At the DFT (PBEsol) level, rhombohedral MgGeN2 (magnesium germanium nitride) (R3m) shows a formation energy of -0.5 eV atom⁻¹. According to DFT (PBEsol), cubic HfNbF6 (Fm-3m) (remark: doubtful: a missing or small moment may come from starting with too little spin, or none) has a frequency of the lowest Γ-point optical mode (negative values denote imaginary frequencies) of 78.74 cm⁻¹. At the r2SCAN meta-GGA level, Ga4Al3N5P2 (Cm) shows a unit cell dimension a of 24.47 Å, a cell length b of 3.344 Å, a unit cell dimension c of 4.619 Å, a volumetric mass density of 4.397 g/cc, a mean distance to the closest neighbouring atom of 1.973 Å and a conventional unit cell angle β of 100.7 degrees. According to SevenNet-0 (machine-learned potential), Fe2Ni2Ga (R-3m) has a G_VRH of 39.55 GPa, a Young's modulus (Voigt–Reuss–Hill average) of 108.5 GPa, an elastic stiffness c11 of 230.1 GPa, an elastic stiffness c12 of 114.3 GPa, an elastic stiffness c13 of 84.42 GPa and an elastic stiffness c33 of 242.7 GPa. At the DFT (PBEsol) level, orthorhombic IrPdO4 (Cmmm) ((001)-plane biaxial strain: +0.75%) shows a total magnetic moment per atom of 0.1 Bohr magnetons per atom. At the DFT-LDA level, cubic Cs2NaHgF6 (Fm-3m) (at 4 GPa) (remark: doubtful: the average over energy may be far from the value at the Fermi level itself, and can even change the other way) shows a N(E) within ~0.2 eV of EF of 0.815 states/eV per atom. At the HSE06 hybrid DFT level, tetragonal Ag2CuSnS4 (I-4) shows a formation energy of -0.3 eV atom⁻¹. According to HSE06 hybrid DFT, Hf2TaNbGe2 (P-4m2) (remark: without LO-TO splitting) has a highest phonon wavenumber at q = 0 (without LO–TO splitting) of 284 cm⁻¹. At the PET-MAD-S 1.6 (machine-learned potential) level, monoclinic Ag4Al (C2/m) shows a formation energy of 0.0 eV atom⁻¹. At the DFT (PBEsol) level, tetragonal Na2CdSnTe4 (I-4) shows a volume per atom of 37 Å^3/atom. According to r²SCAN+D3(BJ), monoclinic Ag2N2C2SO (Pm) has an electron band mass of 0.68 m_e. At the optB86b-vdW level, CdSiAsP (I212121) shows a formation energy of -0.1 eV atom⁻¹. At the DFT (PBEsol) level, rhombohedral CdGa4Sb4Se (R3m) shows a formation energy of -0.2 eV atom⁻¹. According to DFT (PBEsol), TaZnAg (P4/nmm) (on the lattice of TaAuAg) has a N(E) within ~0.2 eV of EF of 0.613 states/eV per atom, an intraband plasma frequency ωp (isotropic average) of 5.032 eV, an intraband plasma energy for polarisation parallel to the basal plane of 5.670 eV, a Drude plasma frequency for light polarized along c of 3.412 eV, a (ρλ)_avg over directions of 11.34 10⁻¹⁶ Ω m² and a ρλ perpendicular to the c-axis of 9.138 10⁻¹⁶ Ω m². According to rVV10, trigonal SnIn4S7 (P-3m1) has a volume per atom of 24 Å^3/atom. At the mBEEF level, cubic Cd2Y (Fd-3m) shows a N(E) within ~0.2 eV of EF of 0.785 states/eV per atom. According to r²SCAN+D3(BJ), trigonal NbWS3Te (P3m1) has a N(E) within ~0.2 eV of EF of 0.494 states/eV per atom, a G_VRH of 33.51 GPa, a Young's modulus (Voigt–Reuss–Hill average) of 83.83 GPa, an elastic stiffness c11 of 193.0 GPa, an elastic stiffness c12 of 50.12 GPa and an elastic stiffness c13 of 10.73 GPa. According to SCAN+rVV10, rhombohedral NaRhF6 (R-3) has a total magnetic moment per atom of 0.2 Bohr magnetons per atom. According to DFT-LDA, Cu7Te (Fm-3m) has a N(E) within ~0.2 eV of EF of 0.380 states/eV per atom. At the DFT (PBEsol) level, rhombohedral WTi5 (R32) shows a formation energy of 0.1 eV atom⁻¹. At the HSE06 hybrid DFT level, tetragonal Pb3Ga2O6 (I4/mmm) shows a formation energy of -1.2 eV atom⁻¹. At the EAM (force field) level, cubic Co7Ag (Fm-3m) (using the Co7Cu cell parameters) shows a frequency of the lowest Γ-point optical mode (negative values denote imaginary frequencies) of 105.3 cm⁻¹. At the HISS+SOC level, tetragonal Mg2PbZnSe4 (I-42m) shows a frequency of the lowest Γ-point optical mode (negative values denote imaginary frequencies) of 54.70 cm⁻¹. At the DFT (PBEsol) level, monoclinic NbRh (P2/m) shows a N(E) within ~0.4 eV of EF of 0.965 states/eV per atom. According to DFT (PBEsol), orthorhombic ordered MgZn0.5Cd0.5HfO4 (Imm2) has a formation energy of -2.6 eV atom⁻¹. According to PET-MAD-S 1.6 (machine-learned potential), monoclinic Cu2ZnGeSeS2Te (Cm) has a formation energy of -0.4 eV atom⁻¹. According to DFT (PBEsol), Cs2NaInBr4 (P2/m) has a volume per atom of 38 Å^3/atom. At the r2SCAN meta-GGA level, tetragonal ordered KAl0.5In0.5Te2 (I-42m) shows a frequency of the lowest Γ-point optical mode (negative values denote imaginary frequencies) of 58.13 cm⁻¹, a mean clamped-ion dielectric constant of 6.026 and a polarization-averaged long-wavelength refractive index of 2.455. According to DSH, tetragonal MgY2SiO6 (I4/m) has a theoretical electronic band gap of 6.5 eV. According to r2SCAN meta-GGA, YTi2Ru3 (P4/mmm) has a unit cell dimension a of 3.142 Å, a unit cell dimension c of 9.736 Å, a volumetric mass density of 8.429 g/cc and a mean distance to the closest neighbouring atom of 2.695 Å. At the r2SCAN meta-GGA level, tetragonal Ti3Zn (I4/mmm) (remark: without LO-TO splitting) shows a highest phonon wavenumber at q = 0 (without LO–TO splitting) of 278 cm⁻¹. At the r2SCAN meta-GGA level, orthorhombic K2Mg3GeP4 (C222) shows a mean clamped-ion dielectric constant of 5.957 and a polarization-averaged long-wavelength refractive index of 2.441.